compound; system; functional; remark; activation barrier relative to the adsorbed state [eV]; energy of the transition state above the separated reactants [eV]; reverse reaction barrier relative to the adsorbed product state [eV]; overall reaction barrier, maximum energy rise from any state to a subsequent state, including product desorption [eV]
α-cristobalite SiO2(101) with 4.9 Q3 silanols (single Si-OH) per nm²; "reaction Al-O-H* + Hf(NMe2)4 → Al-O-Hf(NMe2)3* + HNMe2 (next cycle's ligand exchange; following O-H* + AlMe3 → O-AlMe2* + CH4 and then O-AlMe2* + H2O → O-AlMe(OH)* + CH4 and then O-AlMe(OH)* + H2O → O-Al(OH)2* + CH4; the grafted Al is bonded to one O and one OH of the surface), 1.63 nm² supercell"; r²SCAN+rVV10; "this method missed its lab check on barriers; a barrierless path may exist; a higher saddle may lie on the way; a lower path may exist; other bonds change too"; 0.65; -1.49; 0.83; 1.62